First-principles data

## amorphous InGaZnO4, O atom (bonded to 2 Ga and 1 Zn; 3.32 Å from the defect) at an O vacancy holding one H (charge -1; as H on metal; the missing O was bonded to 2 In and 1 Ga; nearest metals In at 1.9 Å, In at 2.5 Å, Ga at 3.1 Å, Ga at 3.7 Å and Ga at 3.8 Å)
r2SCAN meta-GGA results
remark: not checked against measurements; a learned potential made the glass; it may ionize in a larger cell; metals trap two of the electrons, and in HSE06 such forms are almost never as stable as charge +1; without the cell's charged background, about 0.2 eV higher per unit of positive charge; with the core hole its sign may differ
initial-state O 1s core-level binding energy shift relative to the O average in the defect-free film: -0.22 eV
change in the atom's initial-state O 1s binding energy on introducing the defect: 0.01 eV